| Compound | Case | Method | top of the slab's occupied states referenced to vacuum before the step [eV] | E_LUMO of the slab vs. vacuum (before the step) [eV] | Change in the supercell dipole moment along the outward surface normal from the pre-reaction surface to the TS [e Å] | Hirshfeld charge Q_Hirsh (reacting Zr, TS) [e] |
|---|---|---|---|---|---|---|
| α-cristobalite SiO2(101) with a single-silanol density of 4.9 nm⁻² | reaction O-Zr(C5H5)(NMe2)2* + H2 → O-ZrH(C5H5)(NMe2)* + HNMe2 (co-reactant's ligand exchange; following O-H* + ZrCp(NMe2)3 → O-Zr(C5H5)(NMe2)2* + HNMe2; the grafted Zr is bonded to one O of the surface), 1.63 nm² surface cell | r2SCAN+rVV10 | -5.35 | -1.30 | 0.00 | 0.96 |